[PBEsol] Ni-Ga-Al compound Ni5Ga4Al (space group P4/mmm) (remark: without LO-TO splitting): highest optical phonon frequency at Γ = 332 1/cm